Crystal  Space group  Case  Theory  Remark  Result
Au5Mo  Cmmm, orthorhombic  -  HSEsol  not the ground state  average DOS within approximately ±0.2 eV of the Fermi level 0.332 states/eV per atom; spin polarization near the Fermi level -5.15 %; highest spin magnetic moment among all atomic sites 2.796 Bohr magnetons
La2AlGa  Amm2  on the lattice of La2AlSi  HSE06  -  average DOS within approximately ±0.2 eV of the Fermi level 0.628 states/eV per atom; avg. Fermi velocity v_F 2.708 10⁵ m/s
GeSiC  P3m1, trigonal  at p = 9 GPa  PBEsol  -  average DOS within approximately ±0.2 eV of the Fermi level 0.249 states/eV per atom
RuIrSi2  Pmn21, orthorhombic  -  LDA  -  average DOS within approximately ±0.2 eV of the Fermi level 0.328 states/eV per atom
AlPt2CaSr  Imm2, orthorhombic  -  HISS+SOC  -  average DOS within approximately ±0.2 eV of the Fermi level 0.278 states/eV per atom
AuPtCa2P2  P-6m2, hexagonal  -  HSE06  -  average DOS within approximately ±0.2 eV of the Fermi level 0.164 states/eV per atom
Ir5Re  Cmmm, orthorhombic  -  PBEsol  -  average DOS within approximately ±0.2 eV of the Fermi level 0.772 states/eV per atom; Hill-averaged shear modulus G_H 243.3 GPa; VRH-averaged elastic modulus E 603.6 GPa; ν_VRH 0.240; longitudinal wave speed c_L in a polycrystal 5.623 km s⁻¹; transverse elastic wave velocity in the polycrystal 3.288 km s⁻¹
AgNi3  Pm-3m, cubic  -  rVV10  -  average DOS within approximately ±0.2 eV of the Fermi level 1.370 states/eV per atom; avg. Fermi velocity v_F 2.461 10⁵ m/s; spin polarization near the Fermi level -68.97 %; Hill-averaged shear modulus G_H 65.23 GPa; VRH-averaged elastic modulus E 172.0 GPa; c11 209.7 GPa
AgInGa  Ima2  -  AM05  -  average DOS within approximately ±0.2 eV of the Fermi level 0.384 states/eV per atom
CrAg8  I4/mmm  -  AM05  -  average DOS within approximately ±0.2 eV of the Fermi level 0.307 states/eV per atom; spin polarization near the Fermi level -11.51 %; highest spin magnetic moment among all atomic sites 3.740 Bohr magnetons
WNbC2  Pmm2  -  MS-PBEl  -  average DOS within approximately ±0.2 eV of the Fermi level 0.609 states/eV per atom; avg. Fermi velocity v_F 3.734 10⁵ m/s
Ga2YLaSi2  P-3m1, trigonal  in the unit cell of LaYGa2Al2  rev-vdW-DF2  -  average DOS within approximately ±0.2 eV of the Fermi level 0.344 states/eV per atom
Zn2RuSc2  I4/mmm, tetragonal  -  BLYP  -  average DOS within approximately ±0.2 eV of the Fermi level 0.373 states/eV per atom
Pt2MoZr3Si3  Amm2, orthorhombic  -  r2SCAN+D3(BJ)  -  average DOS within approximately ±0.2 eV of the Fermi level 0.223 states/eV per atom
InAu3  P63/mmc, hexagonal  -  MS-PBEl  -  average DOS within approximately ±0.2 eV of the Fermi level 0.333 states/eV per atom
Sn2Zr4CN  P-3m1, trigonal  -  r2SCAN+SOC  -  average DOS within approximately ±0.2 eV of the Fermi level 0.365 states/eV per atom
1T-TaSe2  -  -  r2SCAN+rVV10  -  average DOS within approximately ±0.2 eV of the Fermi level 0.513 states/eV per atom; avg. Fermi velocity v_F 5.272 10⁵ m/s
WPt2  Immm  -2.25% uniaxial strain along [100], other dimensions held  HSE06  -  average DOS within approximately ±0.2 eV of the Fermi level 0.425 states/eV per atom; avg. Fermi velocity v_F 7.041 10⁵ m/s
GaBAsSb  Pmm2, orthorhombic  at p = 6 GPa  TPSS  -  average DOS within approximately ±0.2 eV of the Fermi level 0.050 states/eV per atom
SnHgPb2S4  Pmm2, orthorhombic  -  SCAN  -  average DOS within approximately ±0.2 eV of the Fermi level 0.114 states/eV per atom
TiYLa2  Pmmm, orthorhombic  in the unit cell of La2YSc  r2SCAN+SOC  -  average DOS within approximately ±0.2 eV of the Fermi level 1.367 states/eV per atom
Cu2ScLa  P4/mmm, tetragonal  -  PBEsol  -  average DOS within approximately ±0.2 eV of the Fermi level 0.847 states/eV per atom; avg. Fermi velocity v_F 4.027 10⁵ m/s; Hill-averaged shear modulus G_H 31.44 GPa; VRH-averaged elastic modulus E 82.81 GPa; c11 106.3 GPa; c12 52.21 GPa
C49 HfSi2  -  under biaxial strain of +1.5% in the (010) plane, other dimensions fixed  rev-vdW-DF2  -  average DOS within approximately ±0.2 eV of the Fermi level 0.273 states/eV per atom
InGeTe2  R-3m  +1% uniaxial strain along [1-100], other dimensions held  LDA (VWN)  -  average DOS within approximately ±0.2 eV of the Fermi level 0.447 states/eV per atom; avg. Fermi velocity v_F 7.121 10⁵ m/s